Task: estimate the rev-vdW-DF2 result for Al(CH₃)(ads) on Cu(111).
Answer: shortest bond from adsorbate Al to surface Cu 2.42 Å, Al-C bond length within the adsorbate 1.95 Å and C-H bond length within the adsorbate 1.10 Å